{"compound": "quartz-type GeO2", "system": "F-F pair (F_O–F_O), in its lowest form at each charge", "method": "DD-r2SCAN", "remark": "not checked against measurements", "minimum principal component of the elastic dipole tensor for q = 0 (positive = expansive) [eV]": -3.7, "intermediate eigenvalue of the elastic dipole tensor in charge state 0 (positive for lattice expansion) [eV]": 3.2, "P_1 in the 0 charge state (elastic dipole principal values ordered P_1 ≥ P_2 ≥ P_3, positive for dilatation of the crystal) [eV]": 3.9}
{"compound": "C on O's site with added H near the interface of amorphous Al2O3 on β-Ga2O3(-201)", "system": "3.4 Å into the β-Ga2O3 from interface 1", "method": "r2SCAN meta-GGA", "remark": "one site in one model; not checked against measurements", "binding energy (positive if bound) relative to interstitial H 4.3 Å into the β-Ga2O3 (Fermi level at the CBM of β-Ga2O3) [eV]": 2.67}
{"compound": "Ge4SeS3", "space_group": "P-1", "system": "substitutional Br impurity at the Se site (Br_Se), an ordered alloy", "method": "DD-RSH-CAM", "remark": "a further charge may be stable; this method missed its lab check", "maximum stable charge state [e]": 1, "lowest stable net charge [e]": 0.00}
{"compound": "dissociation of adsorbed SiH2Cl2 into adsorbed SiHCl2 and H on Co/Si-terminated CoSi(100) at a preadsorbed Si coverage of 13.7 nm⁻²", "system": "1.17 nm² cell", "method": "harmonic transition-state theory on rev-vdW-DF2", "remark": "this method missed its lab check on clean surfaces' barriers", "log10 of the rate constant of the forward reaction in s⁻¹ at 200 °C": 8.1, "log10 of the rate constant of the forward reaction in s⁻¹ at 300 °C": 8.8, "log10 of the rate constant of the forward reaction in s⁻¹ at 400 °C": 9.3, "log₁₀(k_−1/s⁻¹), reverse step, per site with θ = 1 for each reacting adsorbate, T = 300 °C": 1.0, "base-10 logarithm of the reactive sticking coefficient at 300 °C": -3.6}
{"compound": "Nb on the Hf sublattice at the 180° domain boundary on (100) in polar orthorhombic HfO2 (Pca2_1, No. 29)", "system": "with the tetragonal pattern reversed and the polar layers in register, charge +1, defect at (0, 0, 0) of the non-polar parent's cell, one defect per 51 Å² of wall, wall moving with oxygen crossing the cation plane", "method": "LDA on r2SCAN+rVV10 geometries", "remark": "not checked against measurements; uncorrected for its images' field, which can attract the wall", "activation energy for the domain wall to step through the defect (easier direction) [eV]": 0.139, "migration barrier for the domain-wall step through the defect, harder direction [eV]": 0.219, "maximum cumulative energy rise as the domain wall passes the defect, easier direction [eV]": 0.216, "E_a for domain-wall motion past the defect (overall, hard direction) [eV]": 0.219}
{"compound": "Al3Sc intermetallic", "space_group": "Pm-3m", "system": "random distribution of Pd on the Al sublattice, 12.0 per 100 lattice sites, or 16% of the Al sites", "method": "r2SCAN on PBEsol geometries", "density of states at the Fermi level [states/(eV atom)]": 0.39}
{"compound": "Ti", "space_group": "P63/mmc", "system": "free-standing 0.42 nm diameter [10-10] nanowire, 4 atoms per repeat", "method": "RPBE on rescaled r2SCAN geometries", "density of states at the Fermi level [states/(eV atom)]": 1.91}
{"compound": "Sr:Hf0.5Zr0.5O2 in the antipolar Pbca phase, 3.12 cation% Sr, with compensating V_O on 1.56% of O sites", "system": "clamped to the polar phase's (001) plane at +1% biaxial strain, in its own lowest orientation, one quasi-random Zr16Hf15SrO63 cell", "method": "r2SCAN meta-GGA", "remark": "not checked against measurements", "smallest pseudocubic lattice constant [angstrom]": 5.007, "intermediate pseudocubic lattice constant [angstrom]": 5.108, "longest pseudocubic axis [angstrom]": 5.331}
{"compound": "decomposition of surface-bound NH3 to surface-bound NH2 and H on Rh(111) with 11.9 coadsorbed O atoms per nm²", "system": "1.01 nm² cell", "method": "harmonic transition-state theory on RPBE//rev-vdW-DF2", "log10 of the rate constant of the forward reaction in s⁻¹ at 200 °C": -8.0, "log10 of the rate constant of the forward reaction in s⁻¹ at 300 °C": -4.3, "log10 of the rate constant of the forward reaction in s⁻¹ at 400 °C": -1.6, "log₁₀(k_−1/s⁻¹), reverse step, per site with θ = 1 for each reacting adsorbate, T = 300 °C": 9.0, "log10(s_r) at 300 °C, with s_r the reactive sticking coefficient without blocking by the layer": -13.9}
{"compound": "indium phosphide InP", "space_group": "F-43m", "system": "As_In substitutional defect at a 90° Shockley partial with P core, Burgers vector 1/6⟨112⟩, line along ⟨110⟩, glide plane (111), core structure: glide set, with the double-period reconstruction, one defect per 16.7 Å of line", "method": "r2SCAN meta-GGA", "remark": "not checked against measurements", "(0/-2) transition level above the bulk valence band maximum for the defect at the dislocation core [eV]": 0.82, "ε(+2/+1) − E_VBM in the bulk [eV]": 0.32, "ε(+1/0) − E_VBM in the bulk [eV]": 0.64}
{"compound": "diamond-cubic Ge", "system": "vacancy-H pair (V_Ge–H_i), at the measured lattice, charge -2, spin 1/2, about Cs symmetry, nucleus: Ge with 4 Ge at 2.45 to 2.46 Å, 4.27 Å from the atom with the most spin, mean of 2 alike", "method": "PBEsol on HSE06 geometries", "remark": "probably depends on the cell's size; sensitive to the k-mesh; the isotropic part lacks core polarization", "isotropic hyperfine coupling A_iso of the ⁷³Ge nucleus [MHz]": -3.54, "uniaxial part (A∥ − A_iso)/2 of the Ge-73 hyperfine tensor [MHz]": -1.11}
{"compound": "a 6-atom Sn cluster on bare β-Si3N4(0001)", "system": "lowest form found, unreacted with the surface", "method": "rev-vdW-DF2", "remark": "the same calculation in r2SCAN+rVV10 missed its lab check; the surface is metastable, as it has a lower form", "energy gain per atom on clustering of isolated adatoms (positive if clustering is favourable) [eV]": 0.39, "binding energy of one atom to the rest of the adsorbed cluster, relative to an isolated adatom (positive if bound) [eV]": 0.70, "energy required to break up into separate 3- and 3-atom clusters on the surface [eV]": 0.41}
{"compound": "monoclinic HfO2", "system": "C-La pair (C_O–La_Hf), on the O site with 3 Hf neighbours at a mean 2.08 Å, net spin 2 μB at charge +1 and 1 μB at charge 0, in a metastable form at charge 0", "method": "DD-r2SCAN", "remark": "it has rearranged away from the named sites; one charge is never the lowest (negative U); such values missed their lab check", "FWHM at 0 K of the luminescence from electron capture by a centre of charge +1 [eV]": 0.46}
{"compound": "bilayer of MoSiGeN4 (N-Ge-N-Mo-N-Si-N from the bottom) on WSi2N4 in AbBcBbA CaAbAaC stacking", "system": "sites lettered from the bottom, anions in capitals, strained to a common lattice", "method": "rev-vdW-DF2 with spin-orbit coupling", "remark": "not checked against measurements", "VBM at Γ relative to the vacuum level above [eV]": -4.811, "layer 1 character of the valence-band maximum (bottom layer = 1) [%]": 98, "layer 2 character of the valence-band maximum (bottom layer = 1) [%]": 2, "E_C(K) − E_vac,top [eV]": -3.957, "contribution of layer 1 from the bottom to the conduction band minimum [%]": 0.00, "contribution of layer 2 from the bottom to the conduction band minimum [%]": 100}
{"compound": "ZrO2 (amorphous)", "system": "reaction Zr-O + H2S → Zr-SH + H-O of one molecule with one Zr-O bond, at one 2.18 Å bond picked as typical, with the attacked Zr bonded to 7 O, and the leaving O to 3 Zr at angles of 102° and 103° to the bond", "method": "PBE0-D3(BJ) on r2SCAN+rVV10 geometries", "remark": "not checked against measurements; a learned potential made the glass; other bonds change too; the search is unsure in glasses with a metal", "energy of the molecular precursor state relative to the gas-phase molecule plus the empty glass [eV]": 3.28}
{"compound": "substitutional Sn on the Ni site of the Σ9(221)[1-10] symmetric tilt grain boundary in CsCl-type NiAl", "system": "1.35 solute atoms per nm²", "method": "r2SCAN + Landauer transport", "remark": "this method missed its lab check on pure metals' clean boundaries; a lower structure may exist; may not be converged", "impurity-induced excess boundary resistance (resistance × area) [fΩ m²]": 0, "area-specific resistance [fΩ m²]": 1.11, "mean electron reflection probability [%]": 54.0, "Landauer G/A [×10¹⁵ S/m²]": 0.4870}